First-principles data

hexagonal Ni2SrGe [P6_3/mmc] was studied in r2SCAN, where its density equals 6.06 g/cm³, its energy above competing phases equals 2 meV/atom, its cohesive energy equals 4.16 eV/atom and its states at Fermi level equals 0.55 per eV per atom.
orthorhombic PtMg2 [Pnma] was studied in r2SCAN, where its density equals 7.74 g/cm³, its energy above competing phases equals 27 meV/atom, its cohesive energy equals 3.75 eV/atom and its states at Fermi level equals 0.32 per eV per atom.
Within r2SCAN, rhombohedral Au3K3P2 [R-3m] is found to have a density of 5.95 g/cm³, an energy above competing phases of -42 meV/atom and a cohesive energy of 3.03 eV/atom.
tetragonal Pt2BaRa3 [P-4m2] was studied in r2SCAN, where its density equals 8.27 g/cm³, its energy above competing phases equals 76 meV/atom, its cohesive energy equals 3.55 eV/atom and its states at Fermi level equals 0.51 per eV per atom.
rhombohedral GaAg [R-3m] was studied in r2SCAN, where its density equals 8.65 g/cm³, its cohesive energy equals 2.81 eV/atom and its states at Fermi level equals 0.331 per eV per atom.
Within r²SCAN+rVV10, orthorhombic CaCs2GeI6 [Amm2] is found to have a density of 4.30 g/cm³, an energy above competing phases of 27 meV/atom and a cohesive energy of 3.02 eV/atom.
Within r²SCAN+rVV10, tetragonal SrCsAs [P4/nmm] is found to have a density of 4.04 g/cm³, an energy above competing phases of -60 meV/atom and a cohesive energy of 2.95 eV/atom.
Within r2SCAN, rhombohedral La7Li4Sb5O24 [R3] is found to have a density of 6.47 g/cm³, an energy above competing phases of 36 meV/atom and a cohesive energy of 5.55 eV/atom.
Within r²SCAN+rVV10, SrIn3 [I4/mcm] is found to have a density of 6.48 g/cm³, an energy above competing phases of 86 meV/atom, a cohesive energy of 2.87 eV/atom and a states at Fermi level of 0.44 per eV per atom.
Within PBE, tetragonal TcSc2H2 [I4/mmm] is found to have a density of 5.08 g/cm³, an energy above competing phases of 158 meV/atom, a cohesive energy of 4.28 eV/atom and a states at Fermi level of 0.72 per eV per atom.
Within rev-vdW-DF2, orthorhombic LiBBr4 [Cmcm] is found to have a density of 3.79 g/cm³ and an energy above competing phases of 59 meV/atom.
SrPdH2 [P42/mmc] was studied in r2SCAN, where its density equals 5.95 g/cm³, its cohesive energy equals 3.21 eV/atom and its states at Fermi level equals 0.214 per eV per atom.